DFT results

PBEsol gives a single Cu adatom on W(211) a distance to the closest W atom at the energetically most favorable site of 2.46 angstrom, a Δz from the clean surface's topmost atom, at the most stable binding site of 1.12 angstrom, a Bader charge at the lowest-energy site of -0.27 e and an absolute value of the Hirshfeld-projected spin moment on the adatom, most stable site of 0.00 μ_B.